Simulation summary

crystal & space group & system & theory & average outward displacement of the defect's nearest neighbors [angstrom] & maximum change in position of a host atom [angstrom] \\
\hline
Mo15Nb & Pm-3m & neutral point defect Nb_Mo (site 1 of 4), 32-atom host supercell & r²SCAN & 0.020 & 0.020 \\